Calculated properties

Substitutional lead on the aluminum site (Pb(Al)) in CaPt2AlGe (calcium platinum aluminum germanide) in P4/nmm, #129 (10% Pb doping) was studied in DFT (r2SCAN), where its DOS within ~0.4 eV of E_F equals 0.506 states/eV per atom. Within HISS, a neutral Al vacancy (next to 6 Al, 3 Cu, 2 Ni and 3 Pt) in PtNiCuAl3 in P3m1 (36-atom cell) is found to have a DOS within ~0.4 eV of E_F of 0.180 states/eV per atom. Within SCAN+rVV10, Tl2VF6 (thallium vanadium fluoride) in Fm-3m, #225 is found to have a DOS within ~0.4 eV of E_F of 0.462 states/eV per atom, a spin polarization near the Fermi level of 100 % and a maximum spin magnetic moment on a single atom of 1.016 μ_B. Within hybrid DFT (HSE06), the Ir-Rh compound Ir3Rh in P4/mmm, #123 is found to have a DOS within ~0.4 eV of E_F of 0.760 states/eV per atom. A neutral tin monovacancy (V(Sn)) (next to 3 Rh) in Mg-Ir-Rh-Sn compound Mg4IrRhSn2 in P-6m2, #187 (supercell size: 32 atoms) was studied in hybrid DFT (HSE06), where its DOS within ~0.4 eV of E_F equals 0.364 states/eV per atom. Within DFT (PBEsol), substitutional zinc on the aluminum site (Zn(Al)) in Y-Ni-Al compound Y3Ni6Al2 in Im-3m, #229 (1 out of 8) is found to have a DOS within ~0.4 eV of E_F of 0.630 states/eV per atom. Within DFT (LDA), substitutional lead on the silver site (Pb(Ag)) in Ca-Y-Ag-Cu compound CaYAgCu in F-43m, #216 (1 out of 8) is found to have a DOS within ~0.4 eV of E_F of 0.677 states/eV per atom. Within DFT (PBEsol), manganese diboride (MnB2) in C2/m, #12 is found to have a DOS within ~0.4 eV of E_F of 0.610 states/eV per atom. Within hybrid DFT (HSE06), LaPd2Al4Si (lanthanum palladium aluminum silicide) in P4/nmm, #129 is found to have a DOS within ~0.4 eV of E_F of 0.285 states/eV per atom. Within hybrid DFT (HSE06), a neutral phosphorus monovacancy (V(P)) in Y2Rh5P2 (yttrium rhodium phosphide) in P4/mmm, #123 (supercell size: 36 atoms) is found to have a DOS within ~0.4 eV of E_F of 0.437 states/eV per atom. Ag substituting for Ni (site 2 of 2) in TiNi4Al5 in P4/mmm (1 in 16) was studied in r2SCAN+rVV10, where its DOS within ~0.4 eV of E_F equals 0.468 states/eV per atom. Within hybrid DFT (HSE06), substitutional zirconium on the yttrium site (Zr(Y)) (site 2 of 2) in Y3SnTe2 (yttrium tin telluride) in C2/m, #12 (1 out of 15) is found to have a DOS within ~0.4 eV of E_F of 0.323 states/eV per atom. Within SCAN+rVV10, substitutional gallium on the niobium site (Ga(Nb)) (7-fold site) in Nb5Se4 (niobium selenide) in I4/m, #87 (1 out of 15) is found to have a DOS within ~0.4 eV of E_F of 0.483 states/eV per atom. Within vdW-DF3-opt2, S substituting for Se in rock-salt YSe in Fm-3m (1 in 27) is found to have a DOS within ~0.4 eV of E_F of 0.475 states/eV per atom. the Ti-Pt-Pd compound TiPtPd in Pnma, #62 was studied in hybrid DFT (HSE06), where its DOS within ~0.4 eV of E_F equals 0.420 states/eV per atom. Neutral hydrogen in an interstitial position (H(i)) in Au-Bi compound Au7Bi in Fm-3m, #225 (supercell size: 32 atoms) was studied in DFT (r2SCAN), where its DOS within ~0.4 eV of E_F equals 0.297 states/eV per atom. A neutral nickel monovacancy (V(Ni)) in Mo-Pt-Ni compound MoPtNi2 in I4/mmm, #139 (supercell size: 32 atoms) was studied in hybrid DFT (HSE06), where its DOS within ~0.4 eV of E_F equals 0.544 states/eV per atom. A neutral C vacancy in Ni6In2C in Fm-3m (36-atom cell) was studied in hybrid DFT (HSE06), where its DOS within ~0.4 eV of E_F equals 0.319 states/eV per atom. Li substituting for In in InBi in P4/nmm (1 in 16) was studied in BEEF-vdW, where its DOS within ~0.4 eV of E_F equals 0.389 states/eV per atom. Within DFT (r2SCAN), Cu8In in Immm is found to have a DOS within ~0.4 eV of E_F of 0.290 states/eV per atom. Within hybrid DFT (HSE06), a neutral Si-on-Sc antisite in Sc2Pt4AlSi3 in P-4m2 (40-atom cell) is found to have a DOS within ~0.4 eV of E_F of 0.355 states/eV per atom. Ru2BiO6 in P-31m was studied in DFT (PBEsol), where its DOS within ~0.4 eV of E_F equals 0.766 states/eV per atom. Within rVV10, Br substituting for S (site 4 of 4) in ZrMoS4 in P-3m1 (1 in 32) is found to have a DOS within ~0.4 eV of E_F of 0.338 states/eV per atom. Within HISS, substitutional calcium on the nickel site (Ca(Ni)) in Cu3Au-type SnNi3 (4.17% Ca doping) is found to have a DOS within ~0.4 eV of E_F of 0.274 states/eV per atom.